{"formula": "m-ZrO2", "case": "germanium-vacancy pair (GeZr–VO), charge +1, spin 1/2, on the O site with 3 Zr at a mean 2.09 Å, about C1 symmetry, nucleus: Zr with 7 O at 2.06 to 2.28 Å, 3.72 Å from the atom with the most spin", "xc": "DD-PBE0 on HSE06 geometries", "remark": "this charge is never the stable one", "⁹¹Zr nuclear quadrupole coupling constant (NQCC) [MHz]": -20.8, "atomic spin population (Voronoi partitioning) [electrons]": 0.005}
{"formula": "HfZrO4", "sg": "Pc", "case": "Sc on Hf's site, polar orthorhombic phase, Hf and Zr in alternate (001) planes, charge 0, spin 1/2, about C1 symmetry, nucleus: Zr with 7 O at 2.02 to 2.27 Å, 2.27 Å from the atom with the most spin", "xc": "PBEsol on HSE06 geometries", "remark": "a lower, rearranged state exists", "⁹¹Zr nuclear quadrupole coupling constant (NQCC) [MHz]": -29.7, "atomic spin population (Voronoi partitioning) [electrons]": -0.008}